## CO2Ti2 (I-4m2)
r2SCANh results
computed min. direct gap: 1.808 eV

## wurtzite GaN (P63mc)
GW (G₀W₀@LDA) results
computed min. direct gap: 3.256 eV
lab value: band gap 3.44 eV (wurtzite, 300 K)

## scandium gallium aluminum nitride ScGa2AlN4 (P3m1), +2.4% (0001) biaxial strain
r²SCAN results
computed min. direct gap: 2.541 eV

## hafnium zirconium oxide HfZrO4 (Pmmn)
HSE06@PBE results
computed min. direct gap: 6.261 eV

## vacancy-ordered double perovskite Cl6Cs2Te (Fm-3m), under 3 GPa pressure
WC results
computed min. direct gap: 2.587 eV

## Ga2Al2P3As (Pm)
HSE06@PBE results
computed min. direct gap: 2.099 eV

## lanthanum aluminum scandium oxide LaAl2ScO6 (P3m1)
GW (G₀W₀@PBEsol) results
computed min. direct gap: 4.433 eV

## rocksalt BrRb (Fm-3m)
PBE0 results
computed min. direct gap: 6.165 eV
lab value: band gap 7.51 eV (NaCl structure)

## tin zirconium titanium oxide Sn2ZrTiO6 (P4/mmm), constrained to the Pb2ZrTiO6 lattice
PW91 results
computed min. direct gap: 1.195 eV

## H2KLiO2 (Pm)
GW (G₀W₀@PBE) results
computed min. direct gap: 5.799 eV

## aluminum niobium carbide AlNbC2 (P63mc)
HSE06@PBE results
computed min. direct gap: 1.966 eV

## RbKNb2O6 (P4/mmm), -0.8% uniaxial strain along [001]
B3LYP results
computed min. direct gap: 3.193 eV